Simulation summary

PBEsol on r²SCAN geometries gives Ge impurity in WC (No. 187) (rich limits from the elemental reference phases or the onset of spontaneous vacancy formation, neglecting secondary compound phases) (remark: the same calculation in r2SCAN missed its lab check) an equilibrium activation energy of diffusion by W vacancies, from its most stable site (W-rich) of 10.88 eV, an equilibrium activation energy of diffusion by C vacancies, from its most stable site (W-rich) of 5.49 eV, an equilibrium activation energy of diffusion by W vacancies, from its most stable site (C-rich) of 9.40 eV and an equilibrium activation energy of diffusion by C vacancies, from its most stable site (C-rich) of 5.98 eV.